Co3O4 (space group Fd-3m, No. 227) by DFT (r2SCAN) → density ρ 6.14 g/cm³, crystal binding energy relative to isolated atoms 5.01 eV atom⁻¹; vs experimental value: density 6.11 g/cm³ (spinel, X-ray density), cohesive energy 3162 kJ/mol, or 4.682 eV per atom (standard enthalpy of atomisation at 298 K)
In3AgPdRh4Mn3 (space group P21, No. 4) by DFT (r2SCAN) → density ρ 9.94 g/cm³, signed distance to the hull of all other phases (positive above) 23 meV atom⁻¹, crystal binding energy relative to isolated atoms 4.25 eV atom⁻¹, density of states at the Fermi energy 0.27 per eV per atom